Q: What does r2SCAN give for a Zn atom (bonded to 5 O; 3.91 Å from the defect) at an O vacancy holding one H (charge -1; as H on metal; the missing O was bonded to 2 Ga and 2 Zn; nearest metals Ga at 1.3 Å, Zn at 1.8 Å, Zn at 2.0 Å, Zn at 3.1 Å and Ga at 3.6 Å) in amorphous In-Ga-Zn oxide (In:Ga:Zn = 1:3:6) (remark: such values missed their lab check; a learned potential made the glass; metals trap two of the electrons, and in HSE06 such forms are almost never as stable as charge +1; includes a lasting rearrangement of the glass)?
A: The ⁶⁷Zn C_Q is 17.2 MHz and the ηQ is 0.69.

Task: estimate the harmonic transition-state theory on RPBE//rev-vdW-DF2 result for the Langmuir–Hinshelwood step SiCl* + H* → HCl* + Si* on Si-terminated CoSi2(111).
Answer: log10 of the forward reaction rate per site in s⁻¹ at unit coverages and 200 °C -5.9, log10 of the forward reaction rate per site in s⁻¹ at unit coverages and 300 °C -2.4, log10 of the forward reaction rate per site in s⁻¹ at unit coverages and 400 °C 0.1 and log10 of the reverse rate constant in s⁻¹ at 300 °C, per site at unit coverages 7.1

Task: estimate the PBE0-D3(BJ)//ωB97X-D3(BJ) result for the gas-phase dissociative electron attachment e⁻ + SiCpCl2 → SiCl2 + Cp⁻ (remark: not checked against measurements).
Answer: thermodynamic threshold (T = 0 K) -0.32 eV

Q: What does r²SCAN+rVV10//rev-vdW-DF2 give for the reaction CCN* → C2* + N* on Ru(10-15) (remark: not checked against measurements)?
A: The surface reaction energy ΔE, each adsorbate in its own cell is -1.01 eV.

Q: What does r²SCAN+rVV10 give for AlMe2Cl adsorbed on fluorinated wurtzite ZnO(10-10), with 11.9 F per nm² (0.75 intact molecules per nm²) (remark: not checked against measurements; counts from the monomer, though the vapour can be largely dimers; the surface is metastable, as it has a lower form; at best metastable, as a reacted form is lower in r2SCAN+rVV10; a bond of the surface opens)?
A: The ΔE_ads (negative means binding) is -2.05 eV.

Q: What does PBEsol on HSE06 geometries give for Sb on the Zr site (Sb_Zr) in baddeleyite (ZrO2) (charge 0, spin 1/2, about C1 symmetry, nucleus: Sb with 6 O at 2.01 to 2.30 Å, part of the defect and with the most spin) (remark: this charge is never the stable one)?
A: The ¹²¹Sb quadrupolar coupling constant CQ is 104 MHz and the net unpaired spin inside the atomic Voronoi polyhedron is 0.290 electrons.

Q: What does transition-state theory on RPBE with r²SCAN+rVV10's prefactor give for a single ruthenium adatom on Cu(100) whose surface layer is a quarter Ga (remark: not checked against measurements; the added element's arrangement is assumed)?
A: The surface-diffusion hop rate per path, lowest-barrier direction, 25 °C is 0.0075 s⁻¹, the surface-diffusion hop rate per path, lowest-barrier direction, 100 °C is 6.7 s⁻¹, the surface-diffusion hop rate per path, lowest-barrier direction, 250 °C is 15000 s⁻¹ and the surface-diffusion hop rate per path, lowest-barrier direction, 400 °C is 1.1e+06 s⁻¹.

Task: estimate the HSE06 result for N on the O site (N_O) in rutile SnO2 in P4_2/mnm, #136 (charge +3, spin 1, about C1 symmetry, nucleus: Sn with 6 O at 1.96 to 2.30 Å, 3.15 Å from the atom with the most spin) (remark: this charge is never the stable one).
Answer: net unpaired spin inside the atomic Voronoi polyhedron 0.008 electrons, s-projected spin magnetization within the atom's PAW sphere 0.002 electrons, p-orbital spin population in the atom's PAW sphere 0.004 electrons, integrated d spin density inside the atomic PAW sphere 0.005 electrons and f-projected spin magnetization within the atom's PAW sphere 0.001 electrons

Q: What does r²SCAN+rVV10 give for the etch step (*O)2SiF2 + CF4(g) → (*O)SiF3 + *OCF3 (CF4 breaking the Si-O back bond; once the site has reacted with 1 HF) on α-cristobalite SiO2(101) surface with a coverage of 4.9 F/nm² (supercell cross-section 1.63 nm²)?
A: The d(Si–F) of the new bond in the product is 1.56 Å and the d(O–C) of the new bond in the product is 1.36 Å.

Q: What does ωB97M(2)//PBE0-D3(BJ) give for the gas-phase reaction Mo(thd)3 + H2 → MoH(thd)2 + Hthd (thd: 2,2,6,6-tetramethyl-3,5-heptanedionato) (remark: not checked against measurements; the saddle lies below the separated products; oxidative addition wasn't searched)?
A: The enthalpy of activation, ΔH‡, at T = 298 K for a single step, with separated reactants as the zero of enthalpy is 145.2 kJ/mol.

Q: What does B2GP-PLYP-D3(BJ)//ωB97X-D3(BJ) give for the gas-phase dissociative ionization e⁻ + NFBr → NF⁺ + Br + 2 e⁻ (remark: not checked against measurements)?
A: The thermodynamic threshold (T = 0 K) is 13.64 eV.

Q: What does PBE0-D3(BJ)//ωB97X-D3(BJ) give for the gas-phase electron-impact dissociative ionization CF3CF2CHF2 + e⁻ → F⁺ + CF3CF2CHF + 2e⁻ (parent molecule: 1,1,1,2,2,3,3-heptafluoropropane)?
A: The thermodynamic threshold (T = 0 K) is 22.25 eV.

Task: estimate the HSE06-D3(BJ)//r²SCAN+rVV10 result for the reaction Si-H* + Ru(cymene)(chd) → Si-Ru(chd)(cymene·H)* (Ru(cymene)(chd) = (1,3-cyclohexadiene)(p-cymene)ruthenium) on Si(100)-(2×1), with one H on each dimer atom (1.18 nm² cell) (remark: r2SCAN+rVV10 missed its lab check on barriers; a higher saddle may lie on the way; a lower path may exist; crowded by its periodic images).
Answer: energy barrier with respect to the adsorbed state 1.10 eV

Q: What does transition-state theory on CCSD(T)//PBE0-D3(BJ) give for the gas-phase reaction V(OMe)4 → VH(OMe)3 + HCHO (remark: not checked against measurements; the saddle lies below the separated products)?
A: The log10[k∞(200 °C)/s⁻¹] is -11.0, the log10[k∞(300 °C)/s⁻¹] is -6.6 and the log10[k∞(400 °C)/s⁻¹] is -3.5.

Task: estimate the rev-vdW-DF2 result for Co(SiF3)(CO)4 in the solid state (molecular crystal, space group Cmce, 4 formula units per primitive cell) (remark: this method missed its lab check on differences between like compounds).
Answer: ΔZPE of sublimation -2.5 kJ/mol

Q: What does r2SCAN give for La on the Hf site (La_Hf) in HfZrO4 in Pc, #7 (chemically ordered alloy, most stable configuration at every charge state) (remark: not checked against measurements)?
A: The lowest principal value of the force dipole tensor at defect charge q = -1, Fermi level at the top of the valence band (positive when it dilates the crystal) is 15.8 eV, the intermediate principal value of the elastic dipole tensor (positive = expansive) for charge state -1, Fermi level at the VBM is 19.3 eV and the largest principal value of the elastic dipole tensor in charge state -1 with the Fermi level at the VBM (positive for lattice expansion) is 25.1 eV.